Calculations on LiMgAlSe$_3$ [#8] with DD-r2SCANH with spin-orbit coupling yield a theoretical E$_g$ of 3.96 eV. Calculations on the H interstitial in Gd$_2$TiO$_5$ [#62] with r²SCAN yield a binding energy (BE) of one additional H atom of -1.73 eV, an effective volume of one added hydrogen atom of 4.5 Å3 and a change in total magnetic moment of the cell on adding one H atom of 0.99 μB. Calculations on Pb$_4$(CO$_3$)Cl$_6$·H$_2$O [#11] with r2SCAN+rVV10 yield a theoretical E$_g$ of 3.93 eV. Calculations on KSi$_3$As$_3$ [#55] with the study of doping limits (r2SCAN, against HSE06's band edges) yield an n-type pinning energy below the CBM of 0.06 eV. Calculations on Fe5Pd [Cmmm] with r²SCAN yield a V/N of 12.5 Å³ per atom. Calculations on Ge5Se6 [C2/m] with r2SCAN+rVV10 yield a ρ$_{calc}$ of 5.67 g/cm3, an energy relative to the most stable decomposition products of 88 meV atom⁻¹, a cohesive energy of 3.49 eV/atom and a density of states at the Fermi level of 0.36 per eV per atom. With an optimally tuned hybrid with spin-orbit coupling, we obtain for Ag$_2$InGaS$_4$ [#82] a theoretical E$_g$ of 2.19 eV. With r2SCANh, we obtain for SrBe$_8$Cd$_7$Si$_{16}$As$_{32}$ [#82] a formation enthalpy of -0.22 eV/atom.